Calculated properties

At the DFT (PBEsol) level, a neutral Li interstitial in CsLiZrF6 (space group P312) (27-atom cell) shows a net spin moment of the cell of 1 μB.
At the DFT (r2SCAN) level, Ge substituting for Sn in Gd2Sn2O7 (space group Fd-3m) (1 in 8) shows a net spin moment of the cell of 56 μB and a largest spin moment on one atom of 6.751 μB.
At the DFT (LDA) level, a neutral Te vacancy in Pb2SeTe (space group P4/nmm) (32-atom cell) shows a net spin moment of the cell of 0.000 μB and a largest spin moment on one atom of 0.000 μB.
At the OFR2 level, a Sb_Mg center in pyrite-type MgO₂ (sublattice concentration 1/16) shows a net spin moment of the cell of 0.998 μB and a largest spin moment on one atom of 0.068 μB.
According to optPBE-vdW, Ti substituting for V in NiVO4 (space group Imma) (1 in 6) (remark: doubtful: the moment doesn't fit the electron count, so bands are partly filled on this k-mesh) has a net spin moment of the cell of 3.583 μB and a largest spin moment on one atom of 0.554 μB.
According to hybrid DFT (HSE06), a Zn_In center (site 1 of 3) in tetragonal In₅Al₂As₇ (space group I4̄m2) (sublattice concentration 1/10) (remark: doubtful) has a net spin moment of the cell of 0.000 μB and a largest spin moment on one atom of 0.000 μB.
At the r2SCAN+D3(BJ) level, a Cl_S center (site 4 of 5) in monoclinic ordered W₀.₇₅Mo₀.₂₅S₁.₂₅Te₀.₇₅ (space group Pm) (sublattice concentration 1/10) (remark: doubtful) shows a net spin moment of the cell of 0.394 μB and a largest spin moment on one atom of 0.124 μB.
According to PBEsol+U, a Co_Mg center in orthorhombic MgSiO₃ perovskite (sublattice concentration 1/8) has a net spin moment of the cell of 3 μB and a largest spin moment on one atom of 2.710 μB.
According to hybrid DFT (HSE06), an Al_Zn center (next to 4 Ir and 4 Zn) in cubic TaIrZn₂ (space group F4̄3m) (sublattice concentration 1/16) (remark: doubtful) has a net spin moment of the cell of 0.250 μB and a largest spin moment on one atom of 0.029 μB.
According to HSE12, a Li_V center in trirutile Ta₂VO₆ (sublattice concentration 1/4) (remark: not the ground state) has a net spin moment of the cell of 8 μB and a largest spin moment on one atom of 2.365 μB.
According to hybrid DFT (HSE06), Co substituting for Cu in Ag2CuAlSe4 (space group I-4) (1 in 4) (remark: doubtful) has a net spin moment of the cell of 2.895 μB.
At the DFT (LDA) level, an Ag_Zn center in LiNbO3-type ZnTiO₃ (x_Ag = 25%) shows a net spin moment of the cell of 1 μB and a largest spin moment on one atom of 0.365 μB.